DFT results

amorphous ZrO2, interstitial C, mean over sites by hybrid DFT (HSE06) (remark: this method missed its lab check; a learned potential made the glass; only 2 of 6 sites gave a value) -> vertical defect level above E_v, charge state +2 to +1 4.98 eV, vertical trap depth below the conduction band edge for q = +2 → +1 0.23 eV, vertical defect level above E_v, charge state 0 to -1 4.72 eV, vertical trap depth below the conduction band edge for q = 0 → -1 0.39 eV